DFT results

formula	case	functional	remark	result
shorted capacitor of tetragonal (P4mm) PbTiO3 (001) between Ru(0001) electrodes	11 cation planes thick, ending in TiO2, hcp Ru strained to fit the film, abrupt single-domain model	r2SCAN+rVV10	not checked against measurements	through-thickness strain in the middle of the film relative to bulk strained to the same in-plane lattice -0.5 %; mean out-of-plane polar shift between the cation and anion sublattices in the bulk 0.41 Å
amorphous In-Ga-Zn oxide (In:Ga:Zn = 4:1:1)	O atom (bonded to 1 In and 2 Zn; to 2 In and 2 Zn without the defect; 3.46 Å from the defect) at an O vacancy (charge +2; the missing O was bonded to 4 In; nearest metals In at 2.0 Å, In at 2.3 Å, In at 2.5 Å, In at 2.6 Å and In at 3.1 Å)	LAK on r2SCAN geometries	such values missed their lab check; a learned potential made the glass; includes a lasting rearrangement of the glass	¹⁷O quadrupolar coupling constant C_Q 4.39 MHz
entrance-channel complex of the gas-phase Ta(CH3O)2F3 + CH3OH → Ta(CH3O)3F2 + HF protolysis	calculated as a singlet	PBE0-D3(BJ)//ωB97X-D3(BJ)	not checked against measurements	enthalpy relative to the separated reactants at 298 K -81.7 kJ/mol
amorphous GaZnO_x (Ga/Zn = 5/1)	O atom (bonded to 3 Ga; 3.12 Å from the defect) at an O vacancy holding one H (charge -1; as H on metal; the missing O was bonded to 3 Ga; nearest metals Ga at 1.8 Å, Ga at 1.8 Å, Ga at 2.5 Å, Ga at 3.4 Å and Ga at 3.7 Å)	LAK on r2SCAN geometries	such values missed their lab check; a learned potential made the glass; metals trap two of the electrons	¹⁷O quadrupolar coupling constant C_Q 6.12 MHz
Al substitution for Si at the Si-terminated NiSi2(111) ∥ O-terminated α-quartz SiO2(0001) CSL interface	0.88 nm² of interface per solute atom, surface cell ratio 7:4, relative rotation 19.1°, residual SiO2 strain 2.4% / 2.4%	DFT-PBEsol	not checked against measurements; an idealized interface, with no sites tried inside the SiO2; the partner has distorted	solute segregation energy to the energetically preferred site from a substitutional site in bulk NiSi2 (negative if bound) -0.21 eV
the gas-phase dissociative electron attachment e⁻ + NiMe2(tmeda) → NiMe(tmeda) + CH3⁻	tmeda: tetramethylethylenediamine	r2SCAN-D4//ωB97X-D3(BJ)	not checked against measurements	thermodynamic threshold energy at 0 K 2.23 eV
Rh(C2H4)2(acac) adsorbed on the (211) facet of rhodium precovered with 7.9 O per square nanometre	1.78 nm² cell, acac: acetylacetonate	r2SCAN+rVV10//rev-vdW-DF2	the same calculation in rev-vdW-DF2 missed its lab check on clean surfaces; the surface itself rearranges; the slab's lower magnetic state isn't used; it binds differently on the clean surface	weakening of adsorption relative to the clean surface (positive if weaker) 1.34 eV
hydroxylated α-Al2O3(0001), with 15.3 bridging OH per nm²	N atom (bonded to 2 C and Ga; accepting an H bond from O; one of 3 alike) of intact adsorbed Ga(NMe2)3, coverage 0.73 per nm²	PBEsol ΔSCF on r2SCAN+rVV10 geometries	not checked against measurements	core-level N 1s binding-energy shift (relative to N bonded to 2 C and Ga in gaseous Ga(NMe2)3) -1.24 eV